Computed values

Task: estimate the HISS result for substitutional C on the O site near the a-SiO₂/a-InGaZnO₄ interface, model 2 (6.6 Å into the amorphous InGaZnO4 from interface 1) (remark: one site in one model; a metastable level in HSE06; includes a wider rearrangement of the stack; an unsure charge correction; the same calculation in HSE06 missed its lab check).
Answer: (+3/+2) charge transition level above the VBM of amorphous InGaZnO₄ 2.05 eV

Task: estimate the HISS result for near-interfacial V_O defect with one N atom added, a-Al₂O₃ on a-InGaZnO₄ (1.6 Å into the amorphous InGaZnO4 from interface 2) (remark: one site in one model; a metastable level in HSE06; includes a wider rearrangement of the stack; the same calculation in HSE06 missed its lab check).
Answer: (+2/+1) charge transition level above the VBM of amorphous InGaZnO₄ 2.07 eV